r2SCAN predicts that Ni in the symmetric tilt Σ3(112)/[1-10] GB of fcc Rh (solute coverage of one atom per 0.71 nm²) (remark: not checked against measurements) has an E(solute at its as-cleaved free-surface site) − E(solute on a substitutional site in bulk Rh) of -0.21 eV.